DFT results

When Al3P2Sb (No. 119) (uniaxial strain ε = +1% along [001]) is calculated with DFT (r2SCAN) (remark: without LO-TO splitting), the highest Γ-point phonon frequency is 423 cm-1.

We ran r²SCAN+rVV10 on PbSrTl2Br6 (No. 146) (remark: doubtful) and found that its directionally averaged hole effective mass (harmonic mean) is 1.439 m₀.

We ran DD-PBE0 on CdRuCaH6 (No. 8) (in the unit cell of BaRuCdH6) and found that its calculated electronic band gap is 3.20 eV.

When BeCdSeTe (Pmm2) (+1.5% biaxial strain in the (100) plane) is calculated with optPBE-vdW (remark: without LO-TO splitting), the highest Γ-point phonon frequency is 436 cm-1.

When KIF6 (R-3) is calculated with DFT (r2SCAN), the E_form is -2.05 eV atom⁻¹.

We ran DFT-PBEsol on HgZnSeTe (P3m1) and found that its elastic stiffness c44 is 14.46 GPa, its Voigt-Reuss-Hill Poisson ratio ν_VRH is 0.347, its isotropic aggregate VP is 3.200 km s⁻¹, its vt (polycrystal) is 1.549 km s⁻¹ and its Debye temperature from elastic constants is 170.2 K.

We ran hybrid DFT (HSE06) on Sn5Ge4Si (R3m) and found that its volume per atom is 28.6 Å^3/atom.

When InAlPSb (P21/m) is calculated with DFT (r2SCAN), the E_form is -0.15 eV atom⁻¹.

We ran HISS on Al4TaY (No. 216) (in the unit cell of ScTaAl4) and found that its calculated electronic band gap is 0.00 eV.

When Sr2PdPtSb2 (Pc) is calculated with MACE-MPA-0 (machine-learned potential), the E_form is -0.94 eV atom⁻¹.

When HfBaAs2O8 (No. 147) is calculated with hybrid DFT (HSE06) (remark: doubtful: two programs disagree under PBEsol), the length of lattice vector c is 7.660 Å.

We ran DFT-PBEsol on Ga2ZnCuBa (No. 119) and found that its E_form is -0.28 eV atom⁻¹.

When AlIr2ZrY (No. 119) (uniaxial strain ε = +1.2% along [001]) is calculated with DFT-PBEsol, the lowest optical phonon frequency at Γ (imaginary shown as negative) is 88.68 cm-1.

When PdPtIn2 (Fm-3m) is calculated with BEEF-vdW, the lowest optical phonon frequency at Γ (imaginary shown as negative) is 76.88 cm-1.

We ran DFT (LDA) on Ga3Zr4Hf2N3 (No. 1) (remark: doubtful: it includes the strain energy of another functional's geometry) and found that its E_form is -1.36 eV atom⁻¹.

When 4H-Au is calculated with DFT-PBEsol (remark: without LO-TO splitting), the highest Γ-point phonon frequency is 151 cm-1.

When PdCa3Ba (No. 221) is calculated with DFT (LDA) (remark: without LO-TO splitting), the highest Γ-point phonon frequency is 204 cm-1.

We ran DFT (r2SCAN) on Ru2MoCr3 (No. 166) and found that its volume per atom is 12.9 Å^3/atom.

When Al4Ga2P5As (No. 156) is calculated with DFT (r2SCAN), the volume per atom is 20.8 Å^3/atom.

When Ni2Si (No. 225) (in the unit cell of Ir2Si) is calculated with DFT (r2SCAN), the magnetic moment per atom is 0.13 μ_B/atom.

When SnMnS4 (No. 10) (+4.5% [010]/[001] shear strain) is calculated with vdW-DF-C09, the magnetic moment per atom is 0.49 μ_B/atom.

When Ni2ZrSi2 (No. 69) is calculated with hybrid DFT (HSE06), the N(E) within ~0.4 eV of EF is 0.385 states/eV per atom.

We ran DFT (r2SCAN) on TiMo2Al (F-43m) and found that its a-axis length is 6.283 Å, its mass density is 7.143 g/cc and its mean NN distance is 2.721 Å.

We ran r²SCAN+D3(BJ) on tetradymite-type Bi2Te2Se (No. 166) (uniaxial strain ε = +3% along [1-100]) and found that its strain energy is 5.240 meV atom⁻¹ and its axial stress under uniaxial loading (tensile positive) is 1.716 GPa.